BaZrO3 (space group Pm-3m), cubic perovskite structure, in tension along [100], other stresses relaxed by r²SCAN (remark: past the first instability in r2SCAN) → length of the most stretched Zr–O bond at 20% tensile strain 2.523 Å, length of the most stretched Zr–O bond at 22.5% tensile strain 2.576 Å, length of the most stretched Zr–O bond at 25% tensile strain 2.628 Å, length of the most stretched Zr–O bond at 27.5% tensile strain 2.681 Å